First-principles data

[optB88-vdW//rev-vdW-DF2] adsorbed Ir(C2H4)2(acac) on iridium (211) carrying 6.6 CH3/nm², 1.82 nm² cell, acac: acetylacetonate (remark: the same calculation in rev-vdW-DF2 missed its lab check on clean surfaces; it may split as it lands; it binds differently on the clean surface): ΔΔE_ads vs. clean surface (positive = weaker binding) = 2.08 eV
[optB88-vdW//rev-vdW-DF2] atomic C adsorbed on Mo(110) precovered with 2.3 acac per nm², 1.75 nm² cell, acac: acetylacetonate (remark: the same calculation in rev-vdW-DF2 missed its lab check on clean surfaces; the layer has a lower arrangement that the search missed; the clean surface's cell may differ in width): ΔΔE_ads vs. clean surface (positive = weaker binding) = -0.13 eV
[r2SCAN+rVV10//rev-vdW-DF2] AlH(CH3) adsorbed on Al-terminated RuAl(100) precovered with 2.5 acac per nm², 1.61 nm² cell, acac: acetylacetonate (remark: the same calculation in rev-vdW-DF2 missed its lab check on clean surfaces; the clean surface's cell may differ in width): ΔΔE_ads vs. clean surface (positive = weaker binding) = -1.11 eV
[rev-vdW-DF2] H2 adsorbed on Rh(111) precovered with 7.9 NH per nm², 1.01 nm² cell (remark: this method missed its lab check on clean surfaces; it may split as it lands; it binds differently on the clean surface): ΔΔE_ads vs. clean surface (positive = weaker binding) = 0.36 eV
[optB88-vdW//rev-vdW-DF2] ZnCl2 adsorbed on Zn-precovered Ru(0001) with 15.7 Zn atoms per nm², slab cell with a surface area of 1.02 nm² (remark: the same calculation in rev-vdW-DF2 missed its lab check on clean surfaces; an adsorbed state may be short-lived): ΔΔE_ads vs. clean surface (positive = weaker binding) = 0.97 eV
[rev-vdW-DF2] Al(C2H5)3 adsorbed on Al/Ni-terminated NiAl(110) precovered with 0.6 iPr-amd per nm², 1.64 nm² cell, iPr-amd: N,N'-diisopropylacetamidinate (remark: this method missed its lab check on clean surfaces; the clean surface's cell may differ in width): ΔΔE_ads vs. clean surface (positive = weaker binding) = -0.12 eV
[optB88-vdW//rev-vdW-DF2] AlH3(N(CH3)3) adsorbed on Al-terminated θ-CuAl2(001) precovered with 1.1 hfac per nm², 1.83 nm² cell, hfac: hexafluoroacetylacetonate (remark: the same calculation in rev-vdW-DF2 missed its lab check on clean surfaces; the clean surface's cell may differ in width): ΔΔE_ads vs. clean surface (positive = weaker binding) = -0.25 eV
[rev-vdW-DF2] Co(PF3)4 on Co/Si-terminated CoSi(100) in the presence of preadsorbed phosphorus (5.1 × 10¹⁴ atoms/cm²), slab cell with a surface area of 1.56 nm² (remark: this method missed its lab check on clean surfaces; the surface itself rearranges; an adsorbed state may be short-lived; it binds differently on the clean surface): ΔΔE_ads vs. clean surface (positive = weaker binding) = 0.67 eV
[rev-vdW-DF2] SiH3 adsorbed on Si-terminated C54-TiSi2(111) precovered with 1.7 C6H6 per nm², 1.82 nm² cell (remark: this method missed its lab check on clean surfaces; the clean surface's cell may differ in width): ΔΔE_ads vs. clean surface (positive = weaker binding) = -0.06 eV
[r2SCAN+rVV10//rev-vdW-DF2] Si3H8 adsorbed on Ru/Si-terminated CsCl-type RuSi(110) precovered with 14.4 Si per nm², slab cell with a surface area of 0.97 nm² (remark: the same calculation in rev-vdW-DF2 missed its lab check on clean surfaces; an adsorbate has partly split; it may split as it lands; the clean surface was searched harder than the layer; it binds differently on the clean surface): ΔΔE_ads vs. clean surface (positive = weaker binding) = 3.72 eV
[rev-vdW-DF2] SiH3SiHSiH3 adsorbed on Si-terminated NbSi2(10-12) precovered with 9.1 Cl per nm², slab cell with a surface area of 1.53 nm² (remark: this method missed its lab check on clean surfaces; the surface itself rearranges; the layer rearranges into a higher form than its reference, and a lower one may exist; an adsorbed state may be short-lived; the layer has a lower arrangement that the search missed; the search may have missed a lower arrangement of the layer; may include a further rebuilding of the surface): ΔΔE_ads vs. clean surface (positive = weaker binding) = 1.67 eV
[RPBE//rev-vdW-DF2] SiH2Cl2 adsorbed on Si-terminated TaSi2(10-12) precovered with 7.9 Br per nm², slab cell with a surface area of 1.53 nm² (remark: the same calculation in rev-vdW-DF2 missed its lab check on clean surfaces; the surface itself rearranges; an adsorbed state may be short-lived; it may split as it lands; the layer has a lower arrangement that the search missed; may include a further rebuilding of the surface; it binds differently on the clean surface): ΔΔE_ads vs. clean surface (positive = weaker binding) = 0.13 eV
[r2SCAN+rVV10//rev-vdW-DF2] SiHCl3/NiSi(111) (Ni/Si termination, Cp precoverage 1.9 nm⁻²), slab cell with a surface area of 1.54 nm² (remark: the same calculation in rev-vdW-DF2 missed its lab check on clean surfaces; the clean surface's cell may differ in width): ΔΔE_ads vs. clean surface (positive = weaker binding) = -0.06 eV
[RPBE//rev-vdW-DF2] SiH3 adsorbed on Si-terminated MnP-type RhSi(011) (axes b < a < c) precovered with 12.6 Si per nm², 1.58 nm² cell (remark: the same calculation in rev-vdW-DF2 missed its lab check on clean surfaces; an adsorbed state may be short-lived; the search may have missed a lower arrangement of the layer): ΔΔE_ads vs. clean surface (positive = weaker binding) = 0.26 eV
[r2SCAN+rVV10//rev-vdW-DF2] Ni(CH2CHCH2)Cp adsorbed on Ni-terminated δ-Ni2Si(100) (axes b < a < c) precovered with 1.9 CH2CHCH2 per nm², slab cell with a surface area of 1.05 nm² (remark: the same calculation in rev-vdW-DF2 missed its lab check on clean surfaces; it binds differently on the clean surface): ΔΔE_ads vs. clean surface (positive = weaker binding) = 1.25 eV
[RPBE//rev-vdW-DF2] Si3H8* on Si-terminated Mo3Si(110) precovered with 8.9 Si*/nm², slab cell with a surface area of 1.35 nm² (remark: the same calculation in rev-vdW-DF2 missed its lab check on clean surfaces; it may split as it lands; it binds differently on the clean surface): ΔΔE_ads vs. clean surface (positive = weaker binding) = 1.23 eV
[rev-vdW-DF2] Co(tmeda)Cl2 adsorbed on Si-terminated CoSi2(111) precovered with 8.1 Cl per nm², 1.49 nm² cell, tmeda: tetramethylethylenediamine (remark: this method missed its lab check on clean surfaces; the surface itself rearranges; an adsorbed state may be short-lived; the clean surface was searched harder than the layer; it binds differently on the clean surface): ΔΔE_ads vs. clean surface (positive = weaker binding) = 1.38 eV
[RPBE//rev-vdW-DF2] AlH(CH3)2 adsorbate on the CoAl(110) slab with mixed Al–Co termination and a pre-existing adlayer of 6.6 CO units per nm², slab cell with a surface area of 0.91 nm² (remark: the same calculation in rev-vdW-DF2 missed its lab check on clean surfaces; an adsorbed state may be short-lived; it may split as it lands): ΔΔE_ads vs. clean surface (positive = weaker binding) = 1.15 eV
[RPBE//rev-vdW-DF2] Sc(N(CH3)2)3 adsorbed on Al/Sc-terminated Al3Sc(111) precovered with 3.4 CH3CH(CH2)CH3 per nm², slab cell with a surface area of 2.03 nm² (remark: the same calculation in rev-vdW-DF2 missed its lab check on clean surfaces; it binds differently on the clean surface): ΔΔE_ads vs. clean surface (positive = weaker binding) = 1.05 eV